{"compound": "monoclinic ZrO₂", "system": "V_O-V_O complex, charge +1, spin 1/2, on the O site with 4 Zr at a mean 2.21 Å and the O site with 3 Zr at a mean 2.09 Å, about C1 symmetry, nucleus: Zr with 6 O at 2.05 to 2.18 Å, 4.14 Å from the atom with the most spin", "method": "DFT-HSE06", "remark": "not checked against measurements", "quadrupole coupling eQVzz/h of ⁹¹Zr [MHz]": -64.2, "field-gradient asymmetry η": 0.32}